Computed values

Cs2SnI6 [Fm-3m], +2% uniaxial strain along [001]; PET-OMAD-S+D3(BJ) (machine-learned potential); strain energy per atom: 0.836 meV/atom; tension-positive uniaxial stress: 0.349 GPa
SnMgN2 [R3m, No. 160]; PET-OMAD-S (machine-learned potential); G_VRH: 56.06 GPa; aggregate Young's modulus Y (VRH): 145.5 GPa; C11: 220.8 GPa; C12: 86.50 GPa; C13: 60.68 GPa; C33: 222.4 GPa
MoNb6N7 [R-3m]; PET-OMat-S (machine-learned potential); cell volume per atom: 10.9 Å^3/atom
HgPb3Se4 [R3m, No. 160]; DFT (LDA); enthalpy of formation: -0.22 eV/atom
Nb2MoWS8, sheet, +1% biaxial strain in its plane; PET-OMat-S (machine-learned potential); strain energy per atom: 2.776 meV/atom; average in-plane stress (tensile positive): 1.404 N/m
Co2Ge [Pnma, No. 62]; DFT-PBEsol; average DOS within approximately ±0.4 eV of the Fermi level: 1.049 states/eV per atom; degree of spin polarisation around EF: -37.13 %; highest spin moment of any atom: 0.851 μB
AlGaIn2As4 [Pmm2, No. 25]; GFN1-xTB (tight binding); cell volume per atom: 24.5 Å^3/atom
β-NaS [P63/mmc], at 4 GPa; optB88-vdW; calculated smallest valence-to-conduction band gap at the same k-point: 1.191 eV
SnGeN2 [Ima2, No. 46], biaxial ε∥ = +1%, (001) plane; DFT-PBEsol; hole effective mass (harmonic mean over directions): 0.565 mₑ; strain energy per atom: 1.666 meV/atom; average in-plane stress (tensile positive): 2.301 GPa
In4Sb3P [P-43m]; AM05; cell volume per atom: 32.4 Å^3/atom
Mo3NbS8 [P-6m2, No. 187], uniaxial strain ε = -0.75% along [0001]; GFN1-xTB (tight binding) (remark: doubtful: it relaxed to a cell whose proportions differ from the given one's by over 8%); average DOS within approximately ±0.4 eV of the Fermi level: 0.228 states/eV per atom; strain energy per atom: 0.277 meV/atom; tension-positive uniaxial stress: -0.687 GPa
HfSi [Cmcm, No. 63]; DFT-PBE; crystallographic density Dx: 8.536 g/cm^3; average nearest-neighbor distance: 2.723 Å; cell parameter a: 3.738 Å; unit cell dimension b: 6.460 Å; unit-cell edge length c: 6.656 Å; Hf-site bond length averaged over the 10 nearest neighbours: 3.046 Å; vs experiment: HfSi (Pnma): density = 10.28 g/cm³ (X-ray)
RhLaSi3 [I4mm, No. 107]; rSCAN; average DOS within approximately ±0.2 eV of the Fermi level: 0.333 states/eV per atom
tetragonal TiBaO3 [P4mm, No. 99]; mBJ (remark: doubtful); me*: 0.84 mₑ; vs experiment: electron mass = 6.5 m_e (n-type)
CsCl-type AgLi [Pm-3m]; DFT-PBEsol; average DOS within approximately ±0.2 eV of the Fermi level: 0.291 states/eV per atom; ⟨vF⟩: 8.910 10⁵ m/s
ScCuCr2S4 [P4/mmm], at 2.5 GPa; DFT (r2SCAN); cell parameter a: 4.433 Å; unit-cell edge length c: 6.570 Å; crystallographic density Dx: 4.382 g/cm^3; average nearest-neighbor distance: 2.310 Å; minimum first-shell coordination distance d_min of S: 2.333 Å; longest S bond length in the first coordination shell: 2.333 Å